We ran PBEsol on rescaled r2SCAN geometries on boron diffusing interstitially in orthorhombic nickel monosilicide (Pnma, no. 62) (remark: not checked against measurements; a lower path may have been missed) and found that its migration energy E_m along [100] excluding zero-point energy is 1.03 eV and its diffusion barrier along [100] with r2SCAN zero-point correction is 1.03 eV.